DyCuSi (dysprosium copper silicide) (P6_3/mmc) was studied in DFT-r2SCAN, where its ρλ figure of merit along the worst transport axis equals 46.2 ×10⁻¹⁶ Ω m².